Relaxed structures from a DFT study of randomly placed Sb atoms on Al sites in NiAl (Pm-3m); 11.8 per 100 lattice sites, or 24% of the Al sites

They can include metastable forms, forms that only their symmetry keeps from distorting, and reference structures, such as a clean host or a free molecule. Many lattices were held, and may come from another functional. Learned potentials proposed many of the starting structures, and made any amorphous part.

A periodic cell (81 Al, 106 Ni and 25 Sb atoms), relaxed in PBEsol with the lattice free:
212
Lattice="0.0328 -5.8851 11.7498 -8.8846 8.8668 5.8698 -11.7391 -8.7598 -2.9362" pbc="T T T"
Sb -13.031 -7.353 -1.512
Al -10.091 -7.459 -1.291
Ni -8.764 -2.85 -0.065
Ni -11.671 -8.815 0.128
Ni -11.633 -5.978 0.14
Ni -8.644 -5.992 0.084
Ni -5.883 -2.868 0.059
Ni -14.739 -5.711 0.151
Al -7.241 -4.385 1.412
Al -16.177 -4.219 1.393
Al -13.313 -4.202 1.448
Al -10.281 -1.381 1.431
Al -13.275 -1.348 1.386
Al -10.183 -7.414 1.503
Al -13.243 -7.312 1.469
Sb -10.202 -4.358 1.508
Al -4.477 -4.356 1.549
Al -7.361 -1.508 1.467
Al -4.41 -1.494 1.506
Al -1.474 -1.472 1.506
Sb -4.324 1.49 1.514
Ni -8.553 -6.01 2.792
Ni -14.687 -5.7 2.785
Ni -11.941 -5.675 2.802
Ni -11.894 -2.755 2.845
Ni -14.738 -2.724 2.806
Ni -8.937 2.902 2.838
Ni -8.625 -8.869 2.938
Ni -11.726 -8.825 2.912
Ni -5.809 -5.961 2.937
Ni -5.892 -2.853 2.94
Ni -17.71 -2.67 2.931
Ni -11.759 0.034 2.851
Ni -8.853 -0.023 2.945
Ni -14.754 0.056 2.896
Ni -2.966 -2.874 3.02
Ni -8.782 -2.785 2.975
Ni -5.891 -0.063 2.99
Ni -2.914 -0.109 3.047
Ni -17.646 0.065 2.985
Ni -5.841 3.02 2.95
Al -13.305 -1.406 4.343
Al -10.361 -1.353 4.323
Sb -10.506 4.42 4.312
Al -13.23 -10.212 4.399
Al -10.221 -10.238 4.43
Sb -10.082 -7.355 4.431
Sb -13.193 -7.211 4.409
Sb -7.283 -4.455 4.398
Al -4.37 -4.375 4.443
Sb -16.203 -4.196 4.368
Al -13.325 -4.2 4.377
Al -4.435 -1.482 4.422
Al -7.375 -1.413 4.399
Al -16.164 -1.3 4.416
Al -10.26 1.429 4.368
Al -7.37 1.433 4.391
Al -4.405 1.458 4.388
Sb -13.228 1.562 4.375
Sb -7.375 4.484 4.363
Al -7.187 -7.445 4.467
Al -1.474 -1.453 4.451
Al -19.102 -1.364 4.482
Al -16.177 1.488 4.461
Al -13.389 4.556 4.536
Sb -10.474 -4.209 4.581
Ni -5.927 2.913 5.748
Ni -2.969 -0.076 5.813
Ni -8.826 0.044 5.805
Ni -5.933 -0.017 5.756
Ni -11.857 -11.549 5.919
Ni -8.645 -8.896 5.935
Ni -11.723 -8.769 5.924
Ni -14.739 -8.708 5.895
Ni -5.813 -5.906 5.938
Ni -5.876 -2.905 5.88
Ni -2.973 -2.86 5.925
Ni -0.07 -2.847 5.904
Ni -17.607 -2.716 5.92
Ni -12.014 -2.708 5.913
Ni -14.672 0.026 5.884
Ni -11.832 0.042 5.872
Ni -8.813 2.885 5.856
Ni -14.708 2.988 5.947
Ni -11.899 5.997 5.935
Ni -8.812 6.029 5.945
Ni -8.819 8.663 5.88
Ni -14.727 -5.747 5.977
Ni -8.673 -2.949 5.964
Ni -14.673 -2.819 5.964
Ni -17.574 0.015 5.966
Ni -11.931 2.992 6.036
Ni -11.691 -5.939 6.099
Ni -8.71 -5.889 6.081
Al -13.302 -10.076 7.234
Al -7.286 -1.415 7.245
Al -10.358 1.506 7.228
Al -7.397 1.459 7.233
Al -10.235 -10.165 7.263
Al -4.375 -7.291 7.337
Al -13.203 -4.353 7.29
Al -4.409 -4.381 7.279
Sb -10.281 -1.462 7.315
Al -4.447 -1.489 7.328
Al -16.075 1.433 7.341
Sb -4.508 1.427 7.298
Al -7.371 4.485 7.296
Al -10.19 -7.379 7.432
Al -7.263 -7.393 7.356
Al -13.27 -7.265 7.416
Al -16.224 -7.204 7.368
Al -7.266 -4.433 7.415
Al -1.572 -4.359 7.389
Al -16.139 -4.288 7.398
Al -16.122 -1.399 7.374
Al -13.323 -1.38 7.416
Al -19.093 -1.322 7.413
Al -13.263 1.476 7.442
Al -10.244 -4.488 7.467
Sb -10.327 4.467 7.474
Ni -11.963 -11.477 8.614
Ni -8.717 2.838 8.64
Ni -11.768 -8.733 8.726
Ni -14.831 -8.629 8.747
Ni -8.832 0.141 8.695
Ni -8.686 -8.807 8.792
Ni -5.817 -8.816 8.83
Ni -5.873 -5.972 8.775
Ni -2.896 -5.956 8.822
Ni -11.717 -5.91 8.782
Ni -8.736 -5.93 8.809
Ni -17.626 -5.762 8.783
Ni -14.759 -5.786 8.753
Ni -8.795 -3.033 8.774
Ni -14.736 -2.851 8.821
Ni -11.737 -2.904 8.787
Ni -17.593 -2.796 8.796
Ni -5.947 -2.842 8.754
Ni -2.951 -2.798 8.772
Ni -11.808 0.025 8.833
Ni -5.991 0.043 8.815
Ni -5.976 2.93 8.786
Ni -8.544 -11.823 8.887
Ni -14.69 0.03 8.872
Ni -11.951 3.027 8.852
Ni -8.887 6.093 8.864
Sb -10.182 -10.351 10.181
Al -7.287 -7.395 10.248
Al -10.25 -7.312 10.233
Al -16.215 -7.185 10.248
Al -7.377 -4.494 10.203
Sb -4.447 -4.392 10.161
Al -1.506 -4.389 10.179
Sb -7.47 -1.41 10.248
Al -4.438 -1.312 10.224
Sb -10.329 1.576 10.23
Sb -7.441 4.484 10.195
Al -7.22 -10.28 10.33
Sb -13.374 -10.08 10.288
Al -4.39 -7.403 10.293
Al -13.268 -7.251 10.255
Sb -13.22 -4.354 10.255
Al -10.203 -4.444 10.251
Sb -19.173 -4.266 10.34
Al -16.203 -4.316 10.281
Al -10.392 -1.493 10.327
Al -16.151 -1.438 10.312
Al -13.241 -1.376 10.251
Al -13.303 1.52 10.335
Al -7.343 1.54 10.302
Al -10.453 4.591 10.413
Ni -2.986 -2.778 11.546
Ni -8.78 -5.964 11.655
Ni -5.905 -6.004 11.707
Ni -2.858 -6.006 11.669
Ni -11.69 -5.901 11.672
Ni -14.777 -2.901 11.749
Ni -8.895 -2.932 11.723
Ni -5.908 -2.766 11.707
Ni -5.926 0.102 11.735
Ni -14.837 -8.579 11.764
Ni -11.719 -8.63 11.759
Ni -17.604 -5.775 11.767
Ni -14.783 -5.814 11.751
Ni -11.639 -2.994 11.761
Ni -17.571 -2.828 11.836
Ni -14.691 0.019 11.776
Ni -11.774 0.067 11.754
Ni -8.877 0.133 11.808
Ni -11.808 3.024 11.783
Ni -8.974 3.011 11.824
Al -10.278 -4.503 13.112
Al -10.237 -1.413 13.13
Al -16.218 -7.201 13.211
Al -13.243 -4.473 13.156
Al -16.112 -4.359 13.227
Sb -7.363 -4.406 13.173
Sb -13.202 -1.491 13.237
Al -7.387 -1.341 13.2
Al -4.526 -1.311 13.183
Al -7.38 1.53 13.206
Al -16.188 -1.425 13.266
Al -10.364 1.538 13.263
Sb -19.171 -4.243 13.404
Ni -11.634 -3.12 14.465
Ni -8.862 0.134 14.582
Ni -5.889 0.141 14.625
Ni -11.844 0.16 14.644
Ni -14.772 -2.891 14.723
Ni -8.954 2.93 14.699
Al -7.375 1.54 16.097
Al -10.314 1.509 16.158
